Calculated properties

triclinic KTcCl5 [P-1, no. 2] by r2SCAN+rVV10 shifted to the HSE06 gap → refractive index at 589 nm (at 18° from c) 2.16, refractive index at 589 nm (at 35° from a) 2.18, refractive index at 589 nm (at 13° from b) 2.21
CsLi2Cd2Cl7 [I4/mmm] by r2SCAN+rVV10 shifted to the HSE06 gap → onset of direct absorption at 1 per μm 4.39 eV, theoretical onset above band gap 0.48 eV, onset of direct absorption at 10 per μm 5.71 eV, direct absorption at 589 nm 0.00 per μm, efficiency of an ideal solar cell 0.5 μm thick by direct absorption 0.0 %
monoclinic KLiMnO2 [C2/m, no. 12] by r2SCAN+U → field gradient Vzz (K) -1.52 ×10²¹ V/m², field gradient's asymmetry (K) 0.63, quadrupole coupling size (K) 2.22 MHz, highest NQR line (K) 1.18 MHz, field gradient Vzz (Li) 0.095 ×10²¹ V/m², field gradient's asymmetry (Li) 0.82
tetragonal ZnRuSbO6 [P42nm, no. 102] by r2SCAN → electron mass (in the ab plane) 2.0 m_e, electron mass (along c) 3.2 m_e